First-principles data

Formula & Symmetry & System & Theory & Remark & Result \\
\hline
InGaZnO$_4$ quenched into the amorphous state at 3 K ps⁻¹ & - & H atom (of a hydroxyl; nearest O at 0.971 and 2.18 Å; its O has Zn at 1.97 Å (which has 4 O), In at 2.12 Å (6 O)) at interstitial H (charge +1; as a hydroxyl; nearest metals Zn at 2.4 Å, In at 2.7 Å, Zn at 2.9 Å, Ga at 3.0 Å and Zn at 3.0 Å) & LAK on r2SCAN geometries & such values missed their lab check, which had only other elements; a learned potential made the glass; includes a lasting rearrangement of the glass & ²H quadrupole coupling constant C_Q 0.277 MHz; asymmetry η$_Q$ of the quadrupole coupling tensor 0.06 \\
Al1 Pt1 & P2$_1$3, #198 & freestanding nanowire (growth direction [110], diameter 1.5 nm), 84 atoms per unit cell, composition Al$_{42}$Pt$_{42}$, T = 300 K, transport along the wire axis & r2SCAN & not checked against measurements; magnetic here, unlike the bulk, perhaps spuriously; functionals differ widely on its moments; the k-mesh may miscount a channel & ballistic quantum conductance at ΔE$_F$ = -0.2 eV 3.78 G₀; ballistic quantum conductance at ΔE$_F$ = -0.1 eV 3.88 G₀; ballistic quantum conductance at ΔE$_F$ = +0.1 eV 4.18 G₀; ballistic quantum conductance at ΔE$_F$ = +0.2 eV 3.36 G₀ \\
Ni(dmap)2 adsorbed on Ni/Si-terminated NiSi(111) precovered with 2.6 Si per nm² & - & 1.54 nm² cell, dmap: 1-dimethylamino-2-propoxide & rev-vdW-DF2 & - & Bader charge on the adsorbate (net) -0.10 e; adsorption-induced work function shift Δφ -1.43 eV; wavenumber of the stiffest harmonic adsorbate mode 3073 cm^-1 \\
intermediate of the gas-phase reaction Hf(N(CH3)2)3Cp + HOSiH2OSiH2OH → Hf(OSiH2OSiH2OH)(N(CH3)2)3 + CpH & - & singlet, whose only reacting bonds are the old H-O and the new Hf-O and the new H-C, off the path; path: proton relay through the neighboring OH; second reactant: a molecular model of a pair of neighbouring silanols; surface modeled: silica & PW6B95-D3(BJ)//ωB97X-D3(BJ) & not checked against measurements & ΔH_298 with respect to the isolated reactants -71.6 kJ mol⁻¹ \\
clean (110)-oriented RuAl surface & - & Cl atom (bonded to W, and to Ru of the surface; one of 2 alike) of intact adsorbed WCl6, adsorbed at a surface density of 1.00 × 10¹⁴ per cm² & r2SCAN+rVV10 & at best metastable, as a reacted form is lower & r(Cl-W) 2.38 Å; length of the Cl-Ru bond to the substrate 2.40 Å; height above the topmost non-hydrogen atom of the adsorbate-free surface 2.5 Å \\
zinc-blende boron arsenide & - & nitrogen at the arsenic position, 1×10²⁰ defects per cm³ in the -1 charge state, 1 unpaired spin each, N displaced from the lattice site, without phonon-carrier scattering & r2SCAN + T-matrix and Boltzmann transport & this method missed its lab check on dopants that give free carriers; leaves out scattering by the defect's spin or reorientation & lattice thermal conductivity at 300 K with defect scattering from the mass difference only 231 W m⁻¹ K⁻¹; lattice thermal conductivity at 300 K with defect scattering from force-constant changes only 140 W m⁻¹ K⁻¹ \\
epitaxial Pd strained to the in-plane lattice of Au(110) & - & θ = 2 ML & r2SCAN+rVV10 & - & Φ 4.96 eV; nearest-neighbour distance between first-layer atoms and substrate Au atoms 2.86 Å; Bader partial charge per atom in the first layer 0.03 e; size of the outermost atomic layer's Hirshfeld spin moment, per atom 0.00 μB; ε$_d$ − E$_F$ (top layer) -1.48 eV \\
otherwise H-covered Si(001)-2×1 with rebonded SB steps & - & reaction SiHCl3(g) → SiCl3* + H* (dissociative adsorption) at two neighbouring rebonded atoms at a step's foot (bare Si and bare Si), 4.73 nm² cell & r2SCAN+rVV10 & not checked against measurements & E$_{ads}$ of the unreacted molecule (negative = bound) -0.36 eV; overall reaction energy, from the separated reactants to the product -2.72 eV \\